{"formula": "Mg₂BeHgZn₂Te₆", "sg": "No. 5", "xc": "HSE12s", "hole mass (harmonic mean over directions) [m_e]": 0.345, "shear modulus (Hill average) [GPa]": 20.28, "Young's modulus (Hill average) [GPa]": 52.85, "highest zone-centre vibration of the computed cell [cm⁻¹]": 430.6, "energy of mixing from MgHgZnTe3 and MgBeZnTe3 in the Imm2 structure [meV/atom]": -7.213, "Poisson's ratio (Hill average)": 0.303}
{"formula": "Sn₂TiTe₆ (tin titanium telluride)", "sg": "No. 148", "xc": "HSE", "theoretical band gap [eV]": 0.0}
{"formula": "OsRuFe₂P₈ (osmium ruthenium iron phosphide)", "sg": "No. 12", "case": "+2% strain along the [001] axis, no transverse cell relaxation", "xc": "HSE", "lowest optical phonon at the zone centre (negative if imaginary) [cm⁻¹]": 122.7}
{"formula": "monoclinic zirconium(IV) molybdate", "sg": "No. 15", "case": "-2.25% strain along the [001] axis, no transverse cell relaxation", "xc": "r²SCAN", "energy relative to the unstrained cell [meV/atom]": 4.175, "uniaxial stress, positive in tension [GPa]": -4.641}
{"formula": "ordered Al₀.₇₅In₀.₂₅As", "sg": "No. 215", "case": "under an applied pressure of 3 GPa", "xc": "BLYP", "remark": "doubtful", "mean electronic relative permittivity": 10.47, "long-wavelength refractive index (mean over directions)": 3.236}
{"formula": "Y₂CoRu₃P₄ (yttrium cobalt ruthenium phosphide)", "sg": "No. 21", "case": "+2% (001) biaxial strain", "xc": "HSE", "volume [Å³/atom]": 15}
{"formula": "ordered In₀.₁₂₅Ga₀.₆₂₅Al₀.₂₅As", "sg": "No. 160", "xc": "HLE16", "hole mass (harmonic mean over directions) [m_e]": 0.238}
{"formula": "intermetallic TaZrWMo", "sg": "No. 216", "xc": "TM", "density of states within about 0.2 eV of the Fermi level [states/eV per atom]": 1.170, "mean Fermi velocity [10⁵ m/s]": 5.359}
{"formula": "InGa₅P₅Sb", "sg": "No. 156", "xc": "r2SCAN+SOC", "theoretical band gap [eV]": 0.0}
{"formula": "intermetallic InCu", "sg": "No. 194", "xc": "DFT-LDA", "formation energy [eV/atom]": 0.0}
{"formula": "CsAgCaTe₂ (cesium silver calcium telluride)", "sg": "No. 119", "xc": "HSEsol", "theoretical band gap [eV]": 2.4}
{"formula": "B19 MoRh", "case": "[010] axis strained uniaxially by +2.4%", "xc": "GGA-PBEsol", "remark": "doubtful", "energy relative to the unstrained cell [meV/atom]": 11.61}
{"formula": "intermetallic Mo₄Al₃Pt", "sg": "No. 35", "xc": "r²SCAN", "theoretical band gap [eV]": 0.0}
{"formula": "TiCu2Al", "sg": "Fm-3m", "case": "+2% biaxial strain in the (110) plane", "xc": "HISS", "lowest optical phonon at the zone centre (negative if imaginary) [cm⁻¹]": 132.8}
{"formula": "ordered In₀.₂Al₀.₈As₀.₂Sb₀.₈", "sg": "No. 160", "case": "[112̄0] axis strained uniaxially by -1.5%", "xc": "CHGNet 0.3.0 (machine-learned potential)", "energy relative to the unstrained cell [meV/atom]": 0.298, "uniaxial stress, positive in tension [GPa]": -0.179}
{"formula": "YHBr₂", "sg": "No. 194", "case": "+1.2% (0001) biaxial strain", "xc": "r2SCAN+D3(BJ)", "volume [Å³/atom]": 23}
{"formula": "CsClF", "sg": "No. 139", "xc": "GGA-PBEsol", "theoretical smallest direct gap [eV]": 3.228}
{"formula": "ordered Mg₀.₅Cd₀.₅SnP₂", "sg": "No. 82", "xc": "HISS", "theoretical band gap [eV]": 2.1}
{"formula": "Hf4GaGeC2", "sg": "P-6m2", "xc": "GGA-PBEsol", "elastic constant C33 [GPa]": 277.6, "elastic constant C44 [GPa]": 113.8, "Poisson's ratio (Hill average)": 0.222, "longitudinal speed of sound in a polycrystal [km/s]": 5.089, "transverse speed of sound in a polycrystal [km/s]": 3.043, "elastic Debye temperature [K]": 400.2}
{"formula": "ScTiCu4GaAl", "sg": "P4/mmm", "xc": "HSE", "remark": "doubtful: it includes the strain energy of another functional's geometry", "formation energy [eV/atom]": -0.4}
{"formula": "B₂NP", "sg": "No. 160", "case": "+3% (101̄0) biaxial strain", "xc": "HSE", "lattice constant c [Å]": 14.81, "density [g/cm³]": 3.033, "mean distance to the nearest neighbour [Å]": 1.690, "shortest distance from B to its first shell of neighbours [Å]": 1.607, "longest distance from B to its first shell of neighbours [Å]": 2.023, "strain normal to the (10-10) plane [%]": -0.934}
{"formula": "In3GaAsSb3", "sg": "R3m", "xc": "MS0", "volume [Å³/atom]": 32}
{"formula": "intermetallic ZrNi₄Zn", "sg": "No. 216", "xc": "HSE", "theoretical band gap [eV]": 0.0}
{"formula": "intermetallic ZrNb₂", "sg": "No. 63", "xc": "PET-MAD-S 1.6 (machine-learned potential)", "formation energy [eV/atom]": 0.1}